Task: estimate the r2SCAN+rVV10 result for PrMg(100) [Pm-3m] grown on La4Ti3O12(0001) [R-3], lattice match 4.
Answer: closest atomic contact across the interface 2.39 Å and interfacial dipole 0.625 eV

Q: What does r2SCAN+rVV10 give for La(0001) [P6_3/mmc] grown on CuScO2(10-10) [P6_3/mmc]?
A: The closest atomic contact across the interface is 2.33 Å and the interfacial dipole is -0.0440 eV.

Q: What does r2SCAN+rVV10 give for Al(100) [Fm-3m] grown on Ta5B6(010) [Cmmm]?
A: The closest atomic contact across the interface is 2.08 Å.

Q: What does r2SCAN+rVV10 give for LuN(100) [Fm-3m] grown on C(110) [Fd-3m], lattice match 2?
A: The closest atomic contact across the interface is 2.45 Å.

Task: estimate the r2SCAN+rVV10 result for Tc(0001) [P6_3/mmc] grown on Al2Ge2O7(11-1) [C2/c].
Answer: closest atomic contact across the interface 2.20 Å and interfacial dipole -0.0316 eV

Q: What does r2SCAN+rVV10 give for Pd(110) [Fm-3m] grown on Rb3AuO(110) [Pm-3m]?
A: The closest atomic contact across the interface is 1.94 Å and the interfacial dipole is 3.61 eV.

Task: estimate the r2SCAN+rVV10 result for TiN(100) [Fm-3m] grown on BaTiO3(100) [P4mm].
Answer: closest atomic contact across the interface 1.98 Å and interfacial dipole -1.41 eV

Q: What does r2SCAN+rVV10 give for Fm-3m Au(111) on I-42m Cu2HgGeS4(110)?
A: The closest atomic contact across the interface is 2.39 Å and the interfacial dipole is -0.356 eV.

Task: estimate the r2SCAN+rVV10 result for Pmmn Ag3Sn(100) on F-43m BAs(111)A, fit 2.
Answer: closest atomic contact across the interface 2.31 Å and interfacial dipole -0.596 eV

Q: What does r2SCAN+rVV10 give for Ti2AlC(0001) [P6_3/mmc] grown on MoS2(0001) [R3m]?
A: The closest atomic contact across the interface is 2.45 Å and the interfacial dipole is -0.262 eV.

Task: estimate the r2SCAN+rVV10 result for TiRu(100) [Pm-3m] grown on Sr2PdO3(001) [Immm].
Answer: closest atomic contact across the interface 1.75 Å and interfacial dipole 1.26 eV

Task: estimate the r2SCAN+rVV10 result for CoSi(100) [P2_13] grown on InGaAs2(100) [P-4m2] [zincblende (110)].
Answer: closest atomic contact across the interface 2.34 Å and interfacial dipole 0.0467 eV